Task: estimate the r²SCAN result for the H interstitial in TiSi2 (space group Fddd, #70) (energetically preferred site, H with 2 Si and 2 Ti neighbors).
Answer: shortest H-Si distance 1.79 Å, shortest H-Ti distance 1.83 Å and distance of H from the nearest ideal Si site 1.62 Å

Q: What does r²SCAN give for diffusion of interstitial H in ZrSi2 (space group Cmcm, #63) (at the highest-energy saddle point for 3D diffusion, H coordinated by 2 Si and 2 Zr)?
A: The shortest H-Si distance is 1.70 Å, the shortest H-Zr distance is 1.94 Å, the distance of H from the nearest ideal Si site is 1.60 Å and the length of H's hop is 1.21 Å.